{"compound": "HfAgIn", "space_group": "Cmcm", "method": "DFT-r2SCAN", "total DOS at the Fermi energy calculated with SOC [per eV per atom]": 0.38}